Compound, Space group, Theory, Remark, Average electron effective mass [mₑ]
MgZnK2F6, Fm-3m, DFT-LDA, -, 0.50
MoSnS4, I-4, r²SCAN, doubtful: the gap is so narrow that the bands may be inverted, 0.33
Mg4Zn2Te3S3, P1, DFT-LDA, -, 0.17
CaGaAsO, P6_3mc, HSE, doubtful, 0.28
In2GaPAs2, Imm2, mTASK, -, 0.07
B4Se4Cl3F, Amm2, MGGAC, -, 0.75
In3GaSe4I4, P1, r2SCAN+D3(BJ), -, 0.25
Li2PbF6, P-31m, DFT-LDA, -, 0.81
SbTaO4, I4_1/a, GGA-PBEsol, -, 0.82
SrGe2Br5Cl, Cm, rVV10, -, 0.66
Li4SrSb2, R-3m, SCAN+rVV10, -, 0.37
Rb2K2SeS, Pmn21, HSE12s, -, 0.30
Cs3VO4, Imm2, GGA-PBEsol, -, 0.67
SrCaMgPAs, Cmc2_1, EV93, -, 0.37
Sn3ZnSeTe3, Amm2, TASK, doubtful, 0.20
Ag2SbOF5, Imm2, GGA-PBEsol, -, 0.53